Simulation summary

## a-InGaZnO (In:Ga:Zn = 2:3:1), In atom (bonded to 6 O; 3.50 Å from the defect) at an O vacancy with one H 2.5 Å away (charge -1; as H on metal; the missing O was bonded to 2 In, 1 Ga and 1 Zn; the metals nearest to the vacant site are In at 1.6 Å, Ga at 1.7 Å, Zn at 2.3 Å, In at 2.6 Å and In at 3.5 Å)
r²SCAN results
remark: such values missed their lab check, which had only other elements; a learned potential made the glass; metals trap two of the electrons, and in HSE06 such forms are almost never as stable as charge +1
C_Q (e²qQ/h) of ¹¹⁵In: -86 MHz
asymmetry parameter of the nuclear quadrupole interaction: 0.33

## Si, substitutional Bi impurity (BiSi), charge 0, spin 1/2, about Td symmetry, nucleus: Si with 4 Si at 2.36 Å, 4.48 Å from the atom with the most spin, mean of 6 alike
HSE results
remark: the cell is far too small for this state
site spin magnetisation (Voronoi-cell integration): 0.003 electrons
spin-up minus spin-down s occupation in the atom's PAW sphere: 0.003 electrons

## IrAl3 (space group P63/mmc), free-standing 1.16 nm thick (0001) film, 9-layer slab, Al-terminated on both sides, surface layer 1.32 Å above the next Al/Ir layer before relaxation
PBEsol on rescaled r2SCAN geometries results
remark: not checked against measurements
excess energy with respect to bulk at 0 K: 0.259 eV per atom
(E − E_bulk)/A at 0 K (A the nominal surface area): 1.58 J/m^2

## 4H-SiC (space group P63mc), Sc–Ti defect pair (ScSi–TiSi), 4H polytype, charge 0, spin 1/2, on the quasi-cubic site of Si and the quasi-cubic site of Si, about C1 symmetry, nucleus: Si with 4 C at 1.87 to 1.88 Å, 1.87 Å from the atom with the most spin
r2SCAN on HSE06 geometries results
site spin magnetisation (Voronoi-cell integration): -0.001 electrons

## TiO2 (space group P42/mnm), (101) surface plane, rutile-type structure, 17.4 Å slab, relaxed in the 1×1 cell, cut between atomic planes 0.97 Å apart, with O outermost on both sides, on one of the slab's two faces, for the O atom 2.47 Å below the outermost atom
r²SCAN results
remark: may depend on the slab's thickness
lowest of the 2 distinct outward atomic displacements from the truncated-bulk position: -0.03 angstrom
outward displacement from the bulk site, higher of its 2 distinct values: -0.02 angstrom
lateral displacement from the bulk site, lower of 2 distinct values: 0.02 angstrom
lateral relaxation from the bulk lattice site (higher of 2 distinct values): 0.03 angstrom
Bader charge: -1.16 e
nearest O–Ti separation: 1.818 angstrom

## the first transition state in the aqueous cleavage of the Ga-N bond of Ga(OH)2(H2O)-NHGa(OH)2(H2O) (a cluster model of GaN) by H2PO4⁻, 3 further explicit waters, etchant at 1 mol/L, a path on which the metal first binds the new group; at this point: Ga-O forms
B3LYP-D4/C-PCM results
magnitude of the imaginary vibrational frequency: 64 cm⁻¹

## Ni2Si (space group Pnma), free-standing 0.64 nm diameter [100] nanowire, 15-atom Ni10Si5 repeat unit, axial transport at 300 K
PBEsol on rescaled r2SCAN geometries results
remark: not checked against measurements; partly reconstructed from the ideal cut; functionals differ widely on its moments
ballistic conductance at E − EF = -0.2 eV: 2.09 G₀
ballistic conductance at E − EF = -0.1 eV: 1.38 G₀
ballistic conductance at E − EF = +0.1 eV: 2.68 G₀
ballistic conductance at E − EF = +0.2 eV: 2.99 G₀

## fluorinated (110)-oriented rutile SnO2 with a surface fluorine concentration of 9.3 atoms nm⁻², reaction Sn(OCH3)2* + 2 F* → Sn vacancy + SnF2(OCH3)2(g) at a top Sn atom (originally bonded to 5 O and 1 F), surface area of 1.29 nm² per cell
r2SCAN+rVV10 results
remark: not checked against measurements; a state may be metastable; sensitive to the slab's thickness
energy to desorb the etch product: 4.55 eV